When the fcc Ir(111) / one sheet of graphene / fcc Ir(111) junction (listed from the bottom up, matched at 13:16:13 surface cells, strained by up to 0.2%, each crystal's close-packed rows turned from the last one's by 14° then 14°, the two leads aligned, taking the sheet's zigzag rows) is calculated with r2SCAN+rVV10 (remark: an idealized interface; a layer is distorted or partly rebuilt; a lower structure may exist), the interlayer spacing (between the lower Ir and the graphene) is 2.49 Å and the shortest Ir-C distance (between the lower Ir and the graphene) is 2.12 Å. When the fcc Rh(111) / 1 atomic plane of bcc Mo(110) / fcc Rh(111) junction (listed from the bottom up, matched at 6:5:6 surface cells, strained by up to 3%, each crystal's close-packed rows turned from the last one's by 19° then 19°, the two leads twinned) is calculated with r²SCAN (remark: an idealized interface; a layer is distorted or partly rebuilt), the interlayer spacing (between the Mo and the upper Rh) is 2.16 Å and the shortest Mo-Rh distance (between the Mo and the upper Rh) is 2.62 Å. When the fcc Rh(001) / 4 atomic planes of rock-salt TiN(001) / fcc Rh(001) junction (listed from the bottom up, matched at 5:4:5 surface cells, strained by up to 0.3%, each crystal's close-packed rows turned from the last one's by 27° then 27°) is calculated with r²SCAN (remark: an idealized interface), the interlayer spacing (between the TiN and the upper Rh) is 2.27 Å, the shortest N-Rh distance (between the TiN and the upper Rh) is 2.14 Å and the shortest Ti-Rh distance (between the TiN and the upper Rh) is 2.48 Å. When the Ti-terminated rock-salt TiN(111) / hcp Ru(0001) junction (stacking from bottom to top, 7:9 coincidence cell, strain ≤ 1.2%, close-packed rows rotated by 19° from one crystal to the next) is calculated with r²SCAN (remark: an idealized interface), the interlayer spacing (between the lower TiN and the upper Ru) is 2.23 Å, the shortest N-Ru distance (between the lower TiN and the upper Ru) is 3.44 Å and the shortest Ti-Ru distance (between the lower TiN and the upper Ru) is 2.40 Å.